a Si vacancy near the interface of SiO2 on Si0.75Ge0.25(110) strained to Si (0.8 Å into the Si0.75Ge0.25 from interface 2, at a site bonded to 1 O + 3 Si) was studied in HSE (remark: one site in one model; shallow levels aren't counted; includes a wider rearrangement of the stack), where its thermodynamically stable charge state for all Fermi levels in the Si0.75Ge0.25 gap equals 0.00 e.
Ge on Si's site near the interface of pseudomorphic Si0.75Ge0.25 on Si(001) (3.4 Å into the Si from interface 1, at a site bonded to 4 Si) was studied in TASK (remark: one site in one model; shallow levels aren't counted), where its thermodynamically stable charge state for all Fermi levels in the Si0.75Ge0.25 gap equals 0.00 e.